Calculated properties

Task: estimate the r2SCAN+rVV10 result for tetragonal SrCuAgSb₂ (space group I4̄m2).
Answer: ⟨q_Bader⟩(Sr) 1.44 e, ⟨q_Bader⟩(Cu) 0.00 e, ⟨q_Bader⟩(Ag) -0.22 e and ⟨q_Bader⟩(Sb) -0.61 e

Q: What does r2SCAN+rVV10 give for RbK2AcCl6 (space group P21/c)?
A: The ⟨q_Bader⟩(Rb) is 0.86 e, the ⟨q_Bader⟩(K) is 0.87 e, the ⟨q_Bader⟩(Ac) is 2.25 e and the ⟨q_Bader⟩(Cl) is -0.81 e.

Task: estimate the r²SCAN result for monoclinic CuAl (space group Cm).
Answer: ⟨q_Bader⟩(Cu) -0.90 e and ⟨q_Bader⟩(Al) 0.90 e

Task: estimate the r²SCAN result for trigonal Ta₃V₈Au (space group P3m1).
Answer: ⟨q_Bader⟩(Ta) 0.36 e, ⟨q_Bader⟩(V) 0.06 e and ⟨q_Bader⟩(Au) -1.55 e